DFT results

HSE06 on r²SCAN geometries gives an O atom (bonded to 3 In and 1 Zn at 1.92 to 2.26 Å) in amorphous In-Zn mixed oxide with a molar In-to-Zn ratio of 2:1 (defect-free, quenched sample 5) (remark: such values missed their lab check; a learned potential made the glass) a quadrupole coupling C_Q of ¹⁷O of -1.81 MHz.

HSE06 on r²SCAN geometries predicts that an O atom (bonded to 2 In and 1 Ga at 1.84 to 2.20 Å) in amorphous indium gallium zinc oxide with an atomic ratio of In:Ga:Zn = 2:3:1 (defect-free, quenched sample 4) (remark: such values missed their lab check; a learned potential made the glass) has a quadrupole coupling C_Q of ¹⁷O of 4.47 MHz.

HSE06 on r²SCAN geometries predicts that an O atom (neighbours In at 2.05 Å (which has 5 O), In at 2.10 Å (6 O), In at 2.11 Å (5 O); 2.69 Å from the defect) at interstitial H (charge -1; as H on metal; nearest metals In at 1.8 Å, In at 2.1 Å, Zn at 3.0 Å, In at 3.1 Å and In at 3.4 Å) in amorphous indium gallium zinc oxide with an atomic ratio of In:Ga:Zn = 4:1:1 (remark: such values missed their lab check; a learned potential made the glass; usually not the lowest form at this charge) has a quadrupole coupling C_Q of ¹⁷O of 5.41 MHz and a field-gradient asymmetry η of 0.70.

HSE06 on r²SCAN geometries gives an O atom (bonded to 1 In, 2 Ga and 1 Zn; to 1 In, 1 Ga and 1 Zn without the defect; 3.36 Å from the defect) at an O vacancy with one H 3.1 Å away (charge -1; as H on metal; the missing O was bonded to 1 In, 2 Ga and 1 Zn; the metals nearest to the vacant site are Zn at 1.6 Å, In at 2.0 Å, Ga at 2.3 Å, In at 3.2 Å and Ga at 3.4 Å) in amorphous InGaZnO4 of low density (5.24 g/cm³) (remark: such values missed their lab check; a learned potential made the glass; it may ionize in a larger cell; metals trap two of the electrons, and in HSE06 such forms are almost never as stable as charge +1) a quadrupole coupling C_Q of ¹⁷O of -2.49 MHz.

HSE06 on r²SCAN geometries gives an O atom (bonded to 2 In and 1 Ga at 1.80 to 2.25 Å) in amorphous In-Ga mixed oxide with a molar In-to-Ga ratio of 1:2 (defect-free, quenched sample 6) (remark: such values missed their lab check; a learned potential made the glass) a quadrupole coupling C_Q of ¹⁷O of 4.63 MHz.

DFT-r2SCAN gives an O atom (bonded to 2 In and 1 Zn; 2.55 Å from the defect) at an O vacancy (charge 0; the missing O was bonded to 1 Ga and 3 Zn; nearest metals Zn at 1.6 Å, Ga at 1.7 Å, Zn at 2.3 Å, Zn at 2.5 Å and In at 3.2 Å) in amorphous indium gallium zinc oxide with an atomic ratio of In:Ga:Zn = 3:2:1 (remark: such values missed their lab check; a learned potential made the glass) a quadrupole coupling C_Q of ¹⁷O of 5.34 MHz and a field-gradient asymmetry η of 0.33.

DFT-r2SCAN gives an O atom (bonded to 4 In; 3.83 Å from the defect) at an O vacancy holding two H (charge +2; as one H on metal and a hydroxyl; the missing O was bonded to 3 In and 1 Zn; nearest metals In at 2.0 Å, Zn at 2.3 Å, In at 2.4 Å, In at 2.8 Å and Zn at 2.8 Å) in amorphous indium gallium zinc oxide with an atomic ratio of In:Ga:Zn = 2:1:3 (remark: such values missed their lab check; a learned potential made the glass) a quadrupole coupling C_Q of ¹⁷O of -2.54 MHz and a field-gradient asymmetry η of 0.11.

HSE06 on r²SCAN geometries predicts that an O atom (bonded to 2 Ga and 1 Zn; 3.20 Å from the defect) at an O vacancy holding one H (charge +1; as H on metal; the missing O was bonded to 1 In, 2 Ga and 1 Zn; nearest metals Ga at 1.8 Å, Zn at 2.1 Å, Ga at 2.3 Å, In at 2.4 Å and Ga at 3.5 Å) in amorphous In-Ga-Zn oxide (In:Ga:Zn = 1:4:1) (remark: such values missed their lab check; a learned potential made the glass) has a quadrupole coupling C_Q of ¹⁷O of 4.41 MHz.

LAK on r²SCAN geometries gives an O atom (bonded to 3 In and 1 Ga; 3.75 Å from the defect) at an O vacancy holding one H (charge -1; as H on metal; the missing O was bonded to 3 In and 1 Ga; nearest metals In at 1.9 Å, Ga at 2.1 Å, In at 2.1 Å, In at 2.6 Å and In at 3.3 Å) in amorphous In-Ga mixed oxide with a molar In-to-Ga ratio of 2:1 (remark: such values missed their lab check; a learned potential made the glass; the structure isn't a minimum in HSE06; it may ionize in a larger cell; metals trap two of the electrons, and in HSE06 such forms are almost never as stable as charge +1) a quadrupole coupling C_Q of ¹⁷O of 2.22 MHz.

DFT-r2SCAN predicts that an O atom (bonded to 2 Ga and 1 Zn; 3.19 Å from the defect) at an O vacancy with one H 2.2 Å away (charge -1; as H on metal; the missing O was bonded to 1 Ga and 3 Zn; the metals nearest to the vacant site are Zn at 1.5 Å, Zn at 1.9 Å, Zn at 2.1 Å, Ga at 2.3 Å and Ga at 3.4 Å) in amorphous Ga-Zn mixed oxide with a molar Ga-to-Zn ratio of 1:1 (remark: such values missed their lab check; a learned potential made the glass; the structure isn't a minimum in HSE06; metals trap two of the electrons) has a quadrupole coupling C_Q of ¹⁷O of 5.26 MHz and a field-gradient asymmetry η of 0.17.

HSE06 on r²SCAN geometries gives an O atom (bonded to 2 In and 1 Ga at 1.84 to 2.06 Å) in amorphous In-Ga mixed oxide with a molar In-to-Ga ratio of 1:5 (defect-free, quenched sample 4) (remark: such values missed their lab check; a learned potential made the glass) a quadrupole coupling C_Q of ¹⁷O of 5.34 MHz.

HSE06 on r²SCAN geometries predicts that an O atom (neighbours Ga at 1.86 Å (which has 4 O), Zn at 1.96 Å (2 O), Zn at 1.98 Å (5 O); 3.47 Å from the defect) at an O vacancy holding one H (charge -1; as H on metal; the missing O was bonded to 2 Ga and 1 Zn; nearest metals Ga at 1.4 Å, Zn at 1.8 Å, Ga at 2.2 Å, Ga at 3.1 Å and Ga at 3.2 Å) in amorphous Ga-Zn mixed oxide with a molar Ga-to-Zn ratio of 2:1 (remark: such values missed their lab check; a learned potential made the glass; metals trap two of the electrons) has a quadrupole coupling C_Q of ¹⁷O of 4.11 MHz and a field-gradient asymmetry η of 0.49.

HSE06 on r²SCAN geometries predicts that an O atom (bonded to 4 Zn; 2.88 Å from the defect) at an O vacancy holding one H (charge +1; as H on metal; the missing O was bonded to 2 Ga and 2 Zn; nearest metals Ga at 1.8 Å, Ga at 1.9 Å, Zn at 2.5 Å, Zn at 2.7 Å and Zn at 3.3 Å) in amorphous indium gallium zinc oxide with an atomic ratio of In:Ga:Zn = 1:1:4 (remark: such values missed their lab check; a learned potential made the glass; includes a lasting rearrangement of the glass; the sign means little, as η is near 1) has a quadrupole coupling C_Q of ¹⁷O of -2.10 MHz.

LAK on r²SCAN geometries predicts that an O atom (bonded to 1 Ga and 3 Zn; 3.08 Å from the defect) at interstitial H (charge -1; as a hydroxyl; nearest metals Ga at 2.5 Å, Ga at 2.5 Å, Ga at 2.5 Å, Zn at 2.6 Å and Ga at 3.2 Å) in amorphous Ga-Zn mixed oxide with a molar Ga-to-Zn ratio of 5:1 (remark: such values missed their lab check; a learned potential made the glass; metals trap two of the electrons) has a quadrupole coupling C_Q of ¹⁷O of -2.40 MHz.

HSE06 on r²SCAN geometries predicts that an O atom (bonded to 2 In and 2 Zn; to 2 In and 1 Zn without the defect; 2.75 Å from the defect) at an O vacancy holding one H (charge -1; as H on metal; the missing O was bonded to 2 In and 2 Zn; nearest metals Zn at 2.0 Å, In at 2.0 Å, Zn at 2.2 Å, In at 2.4 Å and Zn at 3.1 Å) in amorphous In-Ga-Zn oxide (In:Ga:Zn = 5:1:6) (remark: such values missed their lab check; a learned potential made the glass; it may ionize in a larger cell; metals trap two of the electrons, and in HSE06 such forms are almost never as stable as charge +1) has a quadrupole coupling C_Q of ¹⁷O of 3.54 MHz.

HSE06 on r²SCAN geometries gives an O atom (bonded to 2 In and 1 Zn at 1.90 to 2.13 Å) in amorphous In-Zn mixed oxide with a molar In-to-Zn ratio of 1:5 (defect-free, quenched sample 5) (remark: such values missed their lab check; a learned potential made the glass) a quadrupole coupling C_Q of ¹⁷O of 2.94 MHz.